PBE0-D3(BJ) on r2SCAN+rVV10 geometries predicts that the reaction Si-O + HF → Si-F + H-O of one molecule with one Si-O bond in fluorinated silicate glass (SiOF) containing 7 at.% F (Si36F8O68 cell) (one representative site, d(Si–O) = 1.63 Å, ∠Si–O–Si = 130°, attacked Si bound to 4 O, leaving O to 2 Si) (remark: the glass is a bond-switching model) has a computed band gap at Γ of the host cell before the molecule is added of 8.47 eV, a computed band gap E_g of the simulation cell (Γ point, pre-reactive complex) of 8.45 eV, a computed E_LUMO − E_HOMO at Γ for the TS cell of 8.45 eV and a computed band gap E_g of the simulation cell (Γ point, product) of 8.34 eV. PBE0-D3(BJ) on r2SCAN+rVV10 geometries predicts that the reaction Si-N + HBr → Si-Br + H-N of one molecule with one Si-N bond in non-crystalline Si2N2O (at one Si–N bond (1.72 Å) chosen for its low-lying transition state, where the attacked Si has 1 O and 3 N neighbors and the leaving N has 3 Si, at 87° and 122° to the bond) (remark: a learned potential made the glass; the attacked bond doesn't fully break) has a computed band gap E_g of the simulation cell (Γ point, product) of 4.93 eV.